First-principles data

* Y4GeS3 [R-3m]: DFT (r2SCAN) atomic volume 22 Å³ per atom
* monoclinic zirconium oxide [P2_1/c]: an optimally tuned hybrid (PBE-based) optimally tuned α_SR 24.5 %, Wannier function spread (tuning orbital) 1.11 Å²
* ScSI [Pmmn], temperature: 600, carriers: electrons, doping: 19: DFT (r2SCAN) n-type power factor anisotropy at 600 K (AMSET, best-axis peak over worst-axis value at the same doping) 96.4, peak n-type ZT at 600 K with an assumed lattice thermal conductivity 0.57, CBM deformation potential E_def 1.3 eV, optical dielectric constant (AMSET input) 5.7
* sodium erbium tetrafluoride [I4_1/amd]: r²SCAN, of the electrons alone, at long wavelengths n 1.476, birefringence δ 0.022 [expt.: NaErF4 (hexagonal, P-6): refractive index = 1.504 (along c)]